We ran PET-OMAD-S (machine-learned potential) on ordered Ta0.5Nb0.5N (space group P-6m2, No. 187) and found that its mean atomic volume is 10.7 A^3/atom.